Simulation summary

| Crystal | System | Method | Remark | Shortest adsorbate–surface Mo–Al distance (Mo of the adsorbate, Al of the surface) [Å] | Largest Mo-C bond stretch on adsorption [%] | net Bader charge of the adsorbed molecule [e] |
|---|---|---|---|---|---|---|
| pristine amorphous Al₂O₃ | bis(ethylbenzene)molybdenum adsorbed, 1.11 nm² periodic slab model | r2SCAN+rVV10 | crowded by its periodic images; includes a rearrangement of the surface; one patch of a glass that a learned potential made | 2.81 | 3 | 0.16 |